First-principles data

Lu2CrO6 (space group I-42m)
functional: r2SCAN+rVV10
V/N: 13 Å3/atom

Ag2HgGeS3Te (space group Cm), -1.5% biaxial strain in the (001) plane
functional: optPBE-vdW
remark: without LO-TO splitting
ω_max(Γ): 341 cm-1

Sn2AsS (space group R-3m)
functional: MACE-MPA-0 (machine-learned potential)
bulk modulus B_0: 55 GPa

YScN2 (space group Pmmn), +0.75% biaxial strain in the (001) plane
functional: r2SCANh
calculated minimum direct band gap: 1.067 eV

cubic perovskite BaSiO3 (space group Pm-3m)
functional: rigid-ion Morse (force field)
V/N: 11 Å3/atom

MgSnSiO5 (space group Cc)
functional: r2SCAN
E_f: -2.6 eV per atom

TaNbAsP (space group Pmm2), -3% biaxial strain in the (001) plane
functional: PBEsol
remark: without LO-TO splitting
ω_max(Γ): 400 cm-1

InScO2 (space group R-3m)
functional: optB86b-vdW
mean density of states in a window of roughly ±0.2 eV centred on E_F: 0.264 states/eV per atom
mean Fermi speed: 3.922 10⁵ m/s

Hg3Zn4Se7 (space group R3), on the lattice of Cd3Zn4Se7
functional: r2SCAN
calculated band gap: 0.6 eV

NbTiZnIn (space group P4mm)
functional: PBEsol
mean density of states in a window of roughly ±0.2 eV centred on E_F: 0.660 states/eV per atom
mean Fermi speed: 3.343 10⁵ m/s
G_Hill: 64.42 GPa
isotropic Young's modulus in the Voigt–Reuss–Hill (VRH) scheme: 166.3 GPa
c11: 228.2 GPa
c12: 82.42 GPa

manganese fluorotitanate (space group Fm-3m), +1% uniaxial strain along [111]
functional: PBEsol+DMFT
largest persistent d-electron local moment in the paramagnet: 4.906 μ_B
highest instantaneous on-site magnetic moment of the d electrons: 4.915 μ_B

SiC (space group P-6m2), at 2 GPa
functional: r2SCAN+rVV10
lattice constant a: 3.071 Å
unit-cell edge length c: 6.479 Å
mass density: 2.516 g/cm^3
average nearest-neighbour interatomic distance: 1.773 Å
minimum distance from Si to its nearest neighbors: 1.773 Å
first-shell Si bond distance (max.): 1.773 Å
experimental value: SiC (α, P63mc) at ambient pressure: density 3.2 g/cm³ (ceramic, sintered)

CaAuAl4Ge2 (space group R-3m)
functional: PET-OMat-S (machine-learned potential)
E_f: -0.4 eV per atom

strontium monoxide (space group P4_2/mnm), on the lattice of BaO
functional: HSE06
calculated band gap: 3.3 eV
experimental value: unstrained SrO (Fm-3m): band gap 5.8 eV

Cd3STe2 (space group P6_3mc)
functional: r2SCAN
remark: without LO-TO splitting
ω_max(Γ): 281 cm-1

dimagnesium iron hexahydride (space group Fm-3m)
functional: PBEsol
lattice constant a: 6.336 Å
mass density: 2.885 g/cm^3
average nearest-neighbour interatomic distance: 1.705 Å
experimental value: a = 6.446 Å (K2PtCl6 type), density 2.74 g/cm³